Crystal & Functional & Remark & Result \\
\hline
Co on Pt's site in free-standing monolayer 1T-PtSe2 & r2SCAN+rVV10 & a lower bound, as the guest's own compounds aren't counted; not checked against measurements & formation energy when neutral (Pt-rich, with Co from hcp Co) 0.94 eV; formation energy when neutral (Se-rich, with Co from hcp Co) -0.12 eV \\
an adatom of Ge on free-standing monolayer GeSe (puckered) & rev-vdW-DF2 & the same atoms are lower as another defect; not checked against measurements & formation energy when neutral (from diamond-structure Ge) 1.61 eV; formation energy when neutral (Ge-rich) 1.61 eV; formation energy when neutral (Se-rich) 1.90 eV \\